At the r2SCAN+rVV10 level, Y3SnB (Pm-3m) shows a magnetization M of 0.00 μ_B/atom.
At the DFT-r2SCAN level, intermetallic Fe2CoSn (Cmcm) shows a volume per atom of 14.1 Å3/atom.
At the DFT-r2SCAN level, barium technetium oxide (BaTcO3) (Pm-3m) shows a mass density of 7.14 g/cm^3 and an atomization energy per atom of 5.78 eV atom⁻¹.
At the HSE06+D3 level, HfWO5 (P-1) shows a calculated minimum direct energy gap of 5.11 eV and a mass density of 8.28 g/cm^3.